Compound  System  Functional  Remark  Result
hydroxylated (0001) surface of hexagonal La₂O₃ with 10.0 OH groups per nm²  Al atom (in CH3Al; bonded to C, and to 3 O of the surface) of the adsorbed product of the step O-H* + O-AlMe2* → (O)2AlMe* + CH4 (earlier: AlMe3 monomer binds at O-H and loses Me as CH4), coverage 0.83 per nm²  r²SCAN ΔSCF on r²SCAN+rVV10 geometries  not checked against measurements; one of several forms of this termination; the surface is metastable, as it has a lower form; the product may have lower forms; a little less sure, as it converged slowly  Al 2p3/2 XPS binding energy relative to that of Al with 3 C neighbours in trimethylaluminium vapour -3.09 eV; screening part of the Al 2p3/2 shift with respect to Al bonded to 3 C in gaseous trimethylaluminium -1.27 eV
H_fcc/Ru(0001) at θ_H = 1  Al atom (in a molecule with no bond to the surface; bonded to O and 2 C) of intact adsorbed AlMe2(OiPr), coverage 0.99 per nm²  PBEsol ΔSCF on r²SCAN+rVV10 geometries  not checked against measurements; at best metastable, as a reacted form is lower; a charge-transfer final state, so the main line may lie higher  core-level Al 2p3/2 binding-energy shift (relative to Al bonded to O and 2 C in gaseous AlMe2(OiPr), after adding the adsorbate-free surface's work function) -1.55 eV
bare AlN (101̄0) substrate  surface Al atom (bonded to 3 N, and to O of the adsorbate; level with the adsorbate-free surface's top heavy atom; Al-N 1.78 to 1.92 Å, Al-adsorbate O 1.82 Å) beside intact adsorbed W(CO)6, coverage 1.08 per nm²  r²SCAN ΔSCF on r²SCAN+rVV10 geometries  its lab check passed, but had no case like this; at best metastable, as a reacted form is lower; a bond of the surface opens  ΔBE(Al 2p3/2) vs. the substrate peak 0.06 eV; Al 2p3/2 core-level shift excluding final-state screening, relative to the same line of the substrate -0.11 eV; ΔBE_final(Al 2p3/2) vs. substrate peak 0.17 eV
hydroxylated α-Al₂O₃ (0001) facet with bridge-bonded OH at a surface concentration of 15.3/nm²  Al atom (bonded to 3 C, and to O of the surface) of intact adsorbed Al(iBu)3, coverage 0.73 per nm²  PBEsol ΔSCF on r²SCAN+rVV10 geometries  its lab check passed, but had no case like this  ΔBE(Al 2p3/2) vs. the substrate peak -0.68 eV